DFT results

At the r2SCAN+D3(BJ) level, C4H8N2O2Se in P-1 (-3% uniaxial strain along [010]) shows a V/N of 9.5 Å^3/atom. According to mTASK, InCs2H5 in P4/mmm, tetragonal (remark: doubtful: the differences between the cells may be largely numerical noise or rounding) has a reciprocal of the direction-averaged inverse hole effective mass of 1.432 m0.